First-principles data

[r²SCAN+rVV10] Cl-covered NiAl(110) at a coverage of 8.7 Cl atoms/nm², starting from the clean surface, surface area of 0.92 nm² per cell (remark: from a provisional projection): mean ICOHP of the intact back bonds to Al before the modification (surface Ni bonded to 1 Cl of the added atoms) = -1.56 eV, mean ICOHP of the intact back bonds to Al after the modification (surface Ni bonded to 1 Cl of the added atoms) = -1.46 eV
[r²SCAN+rVV10] H-covered AlN(10-10) at a coverage of 4.3 H atoms/nm², starting from the clean surface, surface area of 0.93 nm² per cell (remark: from a provisional projection): mean ICOHP of the intact back bonds to Al before the modification (surface N bonded to 1 H of the added atoms) = -6.81 eV, mean ICOHP of the intact back bonds to Al after the modification (surface N bonded to 1 H of the added atoms) = -5.45 eV
[r²SCAN+rVV10] initially bare Al(111), after adsorbing 21.8 H per nm², 0.83 nm² cell (remark: a rebuilt layer, which a real surface needn't reach; from a provisional projection): mean ICOHP of the intact back bonds to Al before the modification (lifted surface Al bonded to 6 H of the added atoms) = -2.21 eV, mean ICOHP of the intact back bonds to Al after the modification (lifted surface Al bonded to 6 H of the added atoms) = -0.61 eV
[r²SCAN+rVV10] initially bare α-Al2O3(0001), after adsorbing 7.3 HBr per nm², 1.37 nm² cell (remark: a rebuilt layer, which a real surface needn't reach; from a provisional projection): mean ICOHP of the intact back bonds to Al before the modification (surface O bonded to 1 H of the added atoms) = -5.69 eV, mean ICOHP of the intact back bonds to Al after the modification (surface O bonded to 1 H of the added atoms) = -4.29 eV
[r²SCAN+rVV10] initially bare RuAl(110), after adsorbing 8.0 Br per nm², 1.00 nm² cell (remark: from a provisional projection; r2SCAN+rVV10's magnetism here may be an artefact): mean ICOHP of the intact back bonds to Al before the modification (surface Ru bonded to 2 Br of the added atoms) = -1.94 eV, mean ICOHP of the intact back bonds to Al after the modification (surface Ru bonded to 2 Br of the added atoms) = -1.68 eV